Computed values

compound & system & theory & remark & result \\
\hline
gaseous GaCl2(NHtBu) & name: (tert-butylamido)dichlorogallium & G0W0@ωB97X-D3(BJ)//ωB97X-D3(BJ) & - & binding energy of occupied level 1, counted from the highest, with levels of like energy grouped 9.4 eV \\
gaseous BH3(NCMe) & name: (acetonitrile)trihydridoboron & G0W0@ωB97X-D3(BJ)//ωB97X-D3(BJ) & - & binding energy of occupied level 1, counted from the highest, with levels of like energy grouped 10.5 eV; binding energy of occupied level 2, counted from the highest, with levels of like energy grouped 13.6 eV; binding energy of occupied level 3, counted from the highest, with levels of like energy grouped 14.4 eV; binding energy of occupied level 4, counted from the highest, with levels of like energy grouped 17.2 eV; binding energy of occupied level 5, counted from the highest, with levels of like energy grouped 18.0 eV; binding energy of occupied level 6, counted from the highest, with levels of like energy grouped 19.9 eV \\
gaseous Si(NMe2)2(OH) & name: bis(dimethylamido)(hydroxo)silicon & G0W0@ωB97X-D3(BJ)//ωB97X-D3(BJ) & not checked against measurements & binding energy of occupied level 1, counted from the highest, with levels of like energy grouped 7.2 eV; binding energy of occupied level 2, counted from the highest, with levels of like energy grouped 8.7 eV; binding energy of occupied level 3, counted from the highest, with levels of like energy grouped 9.4 eV; binding energy of occupied level 4, counted from the highest, with levels of like energy grouped 12.0 eV; binding energy of occupied level 5, counted from the highest, with levels of like energy grouped 12.5 eV; binding energy of occupied level 6, counted from the highest, with levels of like energy grouped 12.6 eV \\
gaseous HCO & name: formyl radical & G0W0@ωB97X-D3(BJ)//ωB97X-D3(BJ) & not checked against measurements & binding energy of occupied level 1, counted from the highest, with levels of like energy grouped 9.5 eV; binding energy of occupied level 2, counted from the highest, with levels of like energy grouped 14.3 eV; binding energy of occupied level 3, counted from the highest, with levels of like energy grouped 15.6 eV; binding energy of occupied level 4, counted from the highest, with levels of like energy grouped 15.8 eV; binding energy of occupied level 5, counted from the highest, with levels of like energy grouped 17.0 eV; binding energy of occupied level 6, counted from the highest, with levels of like energy grouped 17.7 eV \\
gaseous ZrF(OH)3 & name: fluorotrihydroxozirconium & G0W0@ωB97X-D3(BJ)//ωB97X-D3(BJ) & not checked against measurements & binding energy of occupied level 1, counted from the highest, with levels of like energy grouped 11.6 eV; binding energy of occupied level 2, counted from the highest, with levels of like energy grouped 12.0 eV; binding energy of occupied level 3, counted from the highest, with levels of like energy grouped 12.6 eV; binding energy of occupied level 4, counted from the highest, with levels of like energy grouped 14.2 eV; binding energy of occupied level 5, counted from the highest, with levels of like energy grouped 14.6 eV; binding energy of occupied level 6, counted from the highest, with levels of like energy grouped 17.0 eV \\
gaseous HfCl2(NH2)2 & name: diamidodichlorohafnium & G0W0@ωB97X-D3(BJ)//ωB97X-D3(BJ) & not checked against measurements & binding energy of occupied level 1, counted from the highest, with levels of like energy grouped 10.1 eV; binding energy of occupied level 2, counted from the highest, with levels of like energy grouped 10.5 eV; binding energy of occupied level 3, counted from the highest, with levels of like energy grouped 11.6 eV; binding energy of occupied level 4, counted from the highest, with levels of like energy grouped 11.9 eV; binding energy of occupied level 5, counted from the highest, with levels of like energy grouped 12.1 eV; binding energy of occupied level 6, counted from the highest, with levels of like energy grouped 12.6 eV \\
gaseous AlMe2(vinyl) & name: dimethyl(vinyl)aluminium & G0W0@ωB97X-D3(BJ)//ωB97X-D3(BJ) & - & binding energy of occupied level 1, counted from the highest, with levels of like energy grouped 10.2 eV \\
gaseous LaH(iPr)2 & name: hydridodiisopropyllanthanum & G0W0@ωB97X-D3(BJ)//ωB97X-D3(BJ) & not checked against measurements & binding energy of occupied level 1, counted from the highest, with levels of like energy grouped 7.2 eV; binding energy of occupied level 2, counted from the highest, with levels of like energy grouped 7.6 eV; binding energy of occupied level 3, counted from the highest, with levels of like energy grouped 8.1 eV; binding energy of occupied level 4, counted from the highest, with levels of like energy grouped 12.1 eV; binding energy of occupied level 5, counted from the highest, with levels of like energy grouped 12.1 eV; binding energy of occupied level 6, counted from the highest, with levels of like energy grouped 13.8 eV \\